Simulation summary

rev-vdW-DF2 gives a 2D sheet of GeSe (two monolayers in the same orientation, germanium above selenium) (remark: doubtful) an ionisation energy of 6.1 eV.

DFT-LDA predicts that a sheet of GaTe (two layers, parallel, Te over a hollow) (remark: doubtful) has an ionisation energy of 5.1 eV.

DFT-LDA predicts that YNiO3 [#194] (remark: doubtful) has a mean density of states in a window of roughly ±0.4 eV centred on EF of 0.557 states/eV per atom.

DFT (PBE) predicts that Cd2Hg2S2TeSe [#6] (1/1 superlattice) has a mean interatomic distance between selenium and its 4 nearest neighbouring atoms of 2.707 Å and a mean interatomic distance between tellurium and its 4 nearest neighbouring atoms of 2.809 Å.

DFT (r2SCAN) gives ZrWSn2Se8 [#12] a mean interatomic distance between selenium and its 3 nearest neighbouring atoms of 2.692 Å.

PET-OMat-S (machine-learned potential) gives ordered Si0.5Ge0.5 [#57] (2/2 superlattice) an average volume per atom of 22 Å³/atom.

DFT (PBEsol) predicts that Zr2TaTiSi4 [#6] (2/2 superlattice) has a mean density of states in a window of roughly ±0.4 eV centred on EF of 0.403 states/eV per atom.

DFT (PBE) gives Co2NiPtGe2Si2 [#25] (1/1 superlattice) a net magnetization of 0.1 Bohr magnetons per atom.